Computed values

| Compound | Space group | Functional | Remark | Result |
|---|---|---|---|---|
| TiGeO₄ | I4₁md, #109 | PBE | - | highest Γ-point phonon frequency of the simulation cell 780.8 cm-1 |
| RhCoAl₂ | P4/mmm, #123 | SevenNet-l3i5 (machine-learned potential) | without LO-TO splitting | highest phonon wavenumber at q = 0 (without LO–TO splitting) 359 cm-1 |